DFT results

Formula, Symmetry, System, Theory, Remark, Result
CoTi₂S₄, C2/m, "(0 1 0) slab, 5.0 Å thick film", PBEsol+DMFT, -, highest long-lived on-site d-electron moment in the paramagnetic (PM) phase 1.404 Bohr magnetons; largest instantaneous d-electron local moment 1.769 Bohr magnetons
DyCuSi, P6₃/mmc, "(11-20) slab, 6.1 Å thick film", MACE-MPA-0 (machine-learned potential), -, surface formation energy 1.47 J/m²
B₂NP, Pmn2₁, "(1 0 0) slab, 4.3 Å thick film", GW (G0W0@PBEsol), -, calculated band-gap energy 2.36 eV
MgScPd₄Sn₂, R-3m, "(11-20) slab, 11.4 Å thick film", HSE, -, calculated band-gap energy 0.00 eV
SnB₂TiO₆, R-3, "V_B⁰ defect, supercell of 40 atoms", r²SCAN, -, calculated largest energy gap near the Fermi level 0.701 eV; calculated E_LUMO − E_HOMO 0.000 eV
Ag₄Al₃GaS₈, C2, -, GGA-PBEsol, doubtful: it relaxed to a cell whose proportions differ from the given one's by over 8%, electron effective mass 0.19 m₀
ZrMoO4, I41/amd, "Ti substituting for Zr, 1 in 4", HSE, -, calculated largest energy gap near the Fermi level 2.099 eV; calculated E_LUMO − E_HOMO 2.099 eV; cell spin magnetic moment 8 Bohr magnetons; maximum local spin moment 1.434 Bohr magnetons
LaAgF₄, P4/mmm, "(1 0 1) slab, 6.6 Å thick film", HSE, -, ionization energy 7.62 eV
Sr2YScAu4Zn4, C2/m, -, GGA-PBEsol, -, B_0 66 GPa
AcLaS₄, Cm, "(0 1 0) slab, 5.2 Å thick film", GGA-PBEsol, -, calculated lowest direct bandgap 2.418 eV
HfMnO₄, P2/c, "N_O defect (next to 2 Hf and 1 Mn), 1/16 substitution", r²SCAN, not the ground state, cell spin magnetic moment 11 Bohr magnetons; maximum local spin moment 2.577 Bohr magnetons
Si₇C₄Ge₃, P1, "V_Si⁰ defect (site 2 of 7), relative to the pure elements, supercell of 28 atoms", HSE, doubtful: it includes the strain energy of another functional's geometry, E_f 1.36 eV
ScZn₂, P6/mmm, -, PET-OMAD-S (machine-learned potential), -, atomic volume 16.7 Å^3/atom
NbSnPtS₆, P3m1, "Ta_Pt defect, 1/4 substitution", optB88-vdW, doubtful: it includes the strain energy of another functional's geometry, substitutional energy -1.43 eV
Mg₂Pd₄In₃, P-3m1, "Au_Pd defect (14-fold site), 1/16 substitution", r2SCAN+rVV10, -, substitutional energy 0.44 eV
Y₈Te, P-62m, "Xeᵢ⁰ defect, supercell of 27 atoms", HSE, -, D(E) averaged from about 0.4 eV below to about 0.4 eV above E_F 0.825 states/eV per atom